| Crystal | Space group | Case | Functional | Result |
|---|---|---|---|---|
| HfZrO4 | Pc | La on Hf's site next to N on O's site, polar orthorhombic phase, Hf and Zr in alternate (001) planes, charge +2, at a 4-fold site of O, C1 symmetry | PBEsol at r2SCAN's lattice | mean separation of the defect's nitrogen atom from 2 neighbouring oxygen atoms 1.434 Å |
| monoclinic ZrO2 | P21/c | Al on Zr's site next to N on O's site, charge +2, at a 3-fold site of O, C1 symmetry | PBEsol at r2SCAN's lattice | mean separation of the defect's nitrogen atom from 2 neighbouring oxygen atoms 1.430 Å; mean separation of the defect's aluminum atom from 3 neighbouring oxygen atoms 1.874 Å |